Simulation summary

## rutile titanium dioxide, Cu-on-Ti substitution (CuTi), charge 0, spin 3/2, about C1 symmetry, nucleus: Cu with 6 O at 1.96 to 1.99 Å, part of the defect and with the most spin
DFT-HSE06 results
remark: transition-metal guests' couplings missed their lab check; a lower, rearranged state exists; much of the isotropic part may be the PAW potential's error; the orbital term is left out, and may be large
copper-63 isotropic hyperfine parameter: -200 MHz

## wurtzite zinc oxide in P6₃mc, #186, Cu-on-Zn substitution (CuZn), charge 0, spin 1/2, about Cs symmetry, nucleus: Cu with 4 O at 1.89 to 2.01 Å, part of the defect and with the most spin
DFT-HSE06 results
remark: transition-metal guests' couplings missed their lab check; much of the isotropic part may be the PAW potential's error; its structure isn't quite that of the measured centre; the orbital term is left out, and may be large
copper-63 isotropic hyperfine parameter: -221 MHz